According to r2SCAN with HSE06 band edges, interstitial H in KLiYF5 (P21/c) (in the growth that favours it most) has an energy of formation for net charge +1 with the electron chemical potential at the VBM of -3.50 eV, an energy of formation for net charge 0 with the electron chemical potential at the VBM of 3.37 eV and an energy of formation for net charge -1 with the electron chemical potential at the VBM of 8.85 eV. According to r²SCAN, gadolinium oxyorthosilicate (C2/c, no. 15) has a Si–O nearest-neighbor distance of 1.62 angstrom and a Gd–O nearest-neighbor distance of 2.25 angstrom. At the r2SCAN+rVV10 level, the (111) surface of potassium tetrabromopalladate(II) (P4/mmm, no. 123) (top layer Br, then K2PdBr2) shows a perpendicular relaxation of the outermost bromine atoms away from the slab's central plane of -0.02 angstrom. According to HSE, AgAl2CuTe4 (101) (I-4, no. 82) (top layer Ag, then Te, from the bulk band edges) has a CBM depth below vacuum of 3.29 eV. According to HSE, Ca6Se8Zr (210) (Fm-3m, no. 225) (top layer Se, then 2 Ca (out of Ca4Se2), Se, ZrSe2 (out of Ca2ZrSe2) and Se, from the bulk band edges) has an ionization energy of 5.60 eV. According to r2SCAN with HSE06 band edges, F substituting for O in barium zirconate (I4/mcm, no. 140) (under growth conditions most conducive to the defect, on the 4a site at (0, 0, 0.25)) (remark: further charges may be stable) has a defect formation energy at mid-gap of -1.37 eV. According to r2SCAN+rVV10, Bi2CaMg2 (0001) (P-3m1, no. 164) (top layer half a layer of Ca, then Bi) has a perpendicular relaxation of the outermost calcium atoms away from the slab's central plane of -0.63 angstrom. According to r²SCAN, the (100) surface of beta-TaON (P21/c) (ending in O over Ta) has a perpendicular relaxation of the outermost oxygen atoms away from the slab's central plane of -0.05 angstrom. At the HSE level, a randomly substituted solid solution of PbxHg1−xTe (x = 0.733) (Fm-3m, no. 225) shows a calculated band-gap energy of 0.71 eV. At the r²SCAN level, Ni2P2Sc (103) (I4/mmm, no. 139) (top layer Ni, then P) shows an electron work function of 4.31 eV. According to r²SCAN, the (0001) surface of CaAuP (P63/mmc) (ending in half a plane of Ca over AuP) has an azimuthally averaged tensile surface stress of 0.0 N/m. According to r2SCAN+rVV10, magnesium triflate (R-3, no. 148) has an exfoliation energy (E_exf) of 10.1 meV Å⁻², an exfoliation energy E_exf of 13 meV per atom, an ionisation energy I of the free-standing layer of 8.33 eV and a χ (monolayer) of 0.60 eV.